Compound  Symmetry  Case  Functional  Work function φ [eV]
AuPrSb₂(102)  No. 129  -  r²SCAN+rVV10  4.04
Mg₂Ni₈PdPr(112̄6)  No. 166  -  r2SCAN meta-GGA  3.92
Mg3In  P63/mmc  (20-21) surface  r²SCAN+rVV10  3.85
NaSr2Ta3O9  P-3m1  (01-12) surface  r2SCAN meta-GGA  2.54
GeNi₂Sr(112̄4)  No. 194  NSP calculation  DFT (PBEsol)  3.41
CoNi₇Si₈(11̄0)  No. 2  NSP calculation  r2SCAN meta-GGA  4.55
Fe₇Ga(111)  No. 123  -  r2SCAN meta-GGA  4.14
Mo₄Si₃Ta(112)  No. 140  -  r2SCAN meta-GGA  4.07